Simulation summary

rev-vdW-DF2 run on splitting of adsorbed Al(N(CH3)2)2Cl into surface-bound Al(N(CH3)2)2 and one chlorine adatom on the aluminum-terminated (10-11) face of Ni2Al3 finished: Al-Cl distance in the transition state (breaking bond) = 3.18 Å, magnitude of the transition state's imaginary frequency (rigid slab) = 62 cm-1, net Bader charge on the adsorbate in the transition state = -1.43 e, zero-point correction to the forward barrier = -0.06 eV
rev-vdW-DF2 run on elementary step AlCl3* + * → AlCl2* + Cl* on Rh(100) (remark: it probably has a faster way to split) finished: Al-Cl distance in the transition state (breaking bond) = 2.48 Å, magnitude of the transition state's imaginary frequency (rigid slab) = 59 cm-1, net Bader charge on the adsorbate in the transition state = 0.16 e, zero-point correction to the forward barrier = -0.02 eV